compound  theory  remark  result
O-site F dopant in amorphous InGaZnO (In/Ga/Zn = 1/3/6)  HSE06 hybrid DFT  a learned potential made the glass; not checked against measurements; some of its traps are shallow in r2SCAN, and may ionise in a larger cell  standard deviation over sites of the transition level (+1/-1) 0.21 eV
H interstitial in an amorphous In-Si mixed oxide (In:Si = 5:1 by moles of metal)  HISS  a learned potential made the glass; not checked against measurements; some of its traps are shallow in r2SCAN, and may ionise in a larger cell  standard deviation over sites of the transition level (+1/-1) 0.19 eV; standard deviation over sites of the transition level (+1/-1, after any downhill hop at each charge) 0.18 eV
H at an interstitial site in amorphous In-Hf-Zn oxide (In:Hf:Zn = 3:1:2 at. ratio)  HSE06 (relaxed in HSE06)  a learned potential made the glass; not checked against measurements; the RPA puts such levels lower in energy; some of its traps are shallow in r2SCAN, and may ionise in a larger cell  standard deviation over sites of the transition level (+1/-1) 0.20 eV; standard deviation over sites of the transition level (+1/-1, after any downhill hop at each charge) 0.19 eV
one H atom captured in an O vacancy in a-InAlZnO_x (In:Al:Zn = 3:1:2)  HSE06 (relaxed in HSE06)  a learned potential made the glass; not checked against measurements; the RPA puts such levels lower in energy; some of its traps are shallow in r2SCAN, and may ionise in a larger cell; at some sites another trap is over 1 eV lower  standard deviation over sites of the transition level (+1/-1) 0.15 eV; standard deviation over sites of the transition level (+1/-1, after any downhill hop at each charge) 0.23 eV
an O vacancy in amorphous In-Ga-Sn-Zn oxide (In:Ga:Sn:Zn = 2:1:1:2)  HSE06 (relaxed in HSE06)  a learned potential made the glass; not checked against measurements; the RPA puts such levels lower in energy; some of its traps are shallow in r2SCAN, and may ionise in a larger cell  standard deviation over sites of the transition level (+2/0) 0.36 eV; standard deviation over sites of the transition level (+2/0, after any downhill hop at each charge) 0.30 eV; standard deviation over sites of the transition level (+2/0, with both charges kept at one site) 0.40 eV
V_O in amorphous In-Sc-O (In:Sc = 5:1 at. ratio)  HISS  a learned potential made the glass; not checked against measurements; leaves out sites that trap nothing; at some sites another trap is over 1 eV lower  standard deviation over sites of the transition level (+2/0) 0.50 eV; standard deviation over sites of the transition level (+2/0, after any downhill hop at each charge) 0.36 eV; standard deviation over sites of the transition level (+2/0, with both charges kept at one site) 0.33 eV
O-site Cl dopant in amorphous InGaZnO (In/Ga/Zn = 3/2/1)  HISS  a learned potential made the glass; not checked against measurements; some of its traps are shallow in r2SCAN, and may ionise in a larger cell  standard deviation over sites of the transition level (+1/-1) 0.25 eV
F_O in amorphous In-Zn oxide (In:Zn = 1:5)  HISS  a learned potential made the glass; not checked against measurements; some of its traps are shallow in r2SCAN, and may ionise in a larger cell  standard deviation over sites of the transition level (+1/-1) 0.38 eV